First-principles data

Formula & Symmetry & Method & Bulk modulus [GPa] \\
\hline
Y$_{2}$LaCaTe$_{4}$ & P2/m & DFT (PBEsol) & 59 \\